DFT results

Calculations on Pt₃NiGeSi₃ in Pm, #6 (+1.5% [001]/[010] shear strain) with DFT-PBEsol yield a mean distance to the closest neighbouring atom of 2.377 angstrom, a shortest Pt–neighbor distance in the first coordination shell of 2.345 angstrom and a largest Pt–ligand distance in the first coordination shell of 2.960 angstrom. Calculations on HfWB in P3m1 (on the lattice of HfWC) with DFT-PBEsol yield a mean distance to the closest neighbouring atom of 2.200 angstrom and an average distance from the B site to its 6 nearest neighbors of 2.227 angstrom. Calculations on a sheet of Bi3InTe6 with DFT-PBEsol yield a mean distance to the closest neighbouring atom of 3.012 angstrom, a thickness t measured between outermost atomic centres of 7.435 angstrom, a lattice parameter a of 4.316 angstrom, a length of lattice vector b of 7.458 angstrom and an average distance from the In site to its 6 nearest neighbors of 3.018 angstrom. Calculations on NbSiC₂ in Pm, #6 ((001)-plane biaxial strain: +3.6%, cell clamped out of plane) with DFT-r2SCAN yield a mean distance to the closest neighbouring atom of 1.965 angstrom, a shortest Nb–neighbor distance in the first coordination shell of 2.052 angstrom and a largest Nb–ligand distance in the first coordination shell of 2.451 angstrom.